Simulation summary

When the H-elimination step cyclo[C(CCH)CHCH(O)CHCHCH]* → cyclo[C(CC)CHCH(O)CHCHCH]* + H* on an Mo(111) slab is calculated with optB88-vdW//rev-vdW-DF2 (remark: not checked against measurements), the reaction energy E_rxn, non-interacting separate adsorbates is -0.58 eV.

We ran transition-state theory on HSE06-D3(BJ)//r2SCAN+rVV10 on TiCl4 adsorbed on methylated amorphous SiO₂ with 2.8 Si-CH₃/nm² and 1.4 OH/nm² (model of SiOCH) (1.45 nm² cell) (remark: not checked against measurements; one patch of a glass that a learned potential made; the slab may have a lower form) and found that its Arrhenius activation energy for molecular desorption (250 °C) is 0.59 eV, its log10 of the rate coefficient for molecular desorption in s⁻¹ at 150 °C is 9.8, its log10 of the rate coefficient for molecular desorption in s⁻¹ at 250 °C is 11.1, its log10 of the rate coefficient for molecular desorption in s⁻¹ at 350 °C is 12.0 and its log10 of the rate coefficient for molecular desorption in s⁻¹ at 450 °C is 12.6.

We ran DFT-PBEsol on ZrO₂:Sr (Pca2₁, 3.12% cation-site substitution, 1.56% of O sites vacant for charge balance) ((001) film at +1% biaxial strain, one quasi-random Zr31SrO63 cell, lowest unconstrained path found for polarization reversal in 32 formula units) (remark: not checked against measurements) and found that its ferroelectric switching energy barrier is 26.7 meV per formula unit.

When CH₂C(CH)CH₂ on Si-terminated tetragonal MoSi₂(112) is calculated with RPBE//rev-vdW-DF2 (remark: the same calculation in rev-vdW-DF2 missed its lab check), the reaction energy of formation from gaseous CH₄ and gaseous H₂ is 4.72 eV.

We ran r2SCAN+rVV10 on the reaction O-[C4H12NSi]* + MoF6 → O-MoF5* + [C4H12NSi]F at a full inhibitor layer of bis(dimethylamino)dimethylsilane (bound by SiMe2(NMe2)2 + H* → SiC4H12N* + C2H7N; 1.8 per nm²), less one molecule per cell, on amorphous Al₂O₃ with 7.2 OH/nm² (1.11 nm² cell) (remark: not checked against measurements; one patch of a glass that a learned potential made; other bonds change too; the slab has a lower form) and found that its reaction energy from the separated reactants to the adsorbed products is -1.49 eV and its reaction energy including product desorption, relative to the separated reactants is -0.65 eV.

We ran DFT-r2SCAN on a Ga atom (bonded to 4 O; 3.24 Å from the defect) at an O vacancy holding one H (charge +1; as H on metal; the missing O was bonded to 2 In, 1 Ga and 1 Zn; nearest metals Zn at 2.1 Å, Ga at 2.2 Å, In at 2.6 Å, In at 2.7 Å and Ga at 3.3 Å) in low-density a-InGaZnO₄ (ρ = 4.75 g/cm³) (remark: such values missed their lab check; a learned potential made the glass) and found that its ⁷¹Ga NMR quadrupolar coupling parameter C_Q is -17.8 MHz and its quadrupolar asymmetry parameter η_Q is 0.31.

When an In atom (with a share of the trapped electrons; neighbours O at 2.20, 2.21, 2.33, 2.37 and 2.39 Å; nearest metal In at 3.18 Å; 2.86 Å from the defect) at interstitial H (charge -1; as a hydroxyl; nearest metals Zn at 2.5 Å, In at 2.7 Å, In at 2.7 Å, In at 2.9 Å and Ga at 3.1 Å) in amorphous indium gallium zinc oxide with an atomic ratio of In:Ga:Zn = 4:2:3 is calculated with r2SCAN ΔSCF (remark: not checked against measurements; a learned potential made the glass; it may ionize in a larger cell; metals trap two of the electrons, and in HSE06 such forms are almost never as stable as charge +1; without the cell's charged background, about 0.2 eV higher per unit of positive charge), the In 3d XPS binding energy shift vs. the mean over In atoms in the defect-free film is -0.14 eV.

We ran r2SCAN+rVV10 on Sb on In's site beside a vacancy of Se in free-standing monolayer InSe (remark: not checked against measurements) and found that its formation energy when neutral (from solid Sb, solid In and solid Se) is 3.38 eV.